| Compound | Space group | Method | Wire-grid polarizer extinction ratio at 365 nm [dB] | Wire-grid transmittance T at λ = 365 nm [%] |
|---|---|---|---|---|
| MoRe₂N | P6̄m2, #187 | Meep, on r²SCAN | 50.9 | 57 |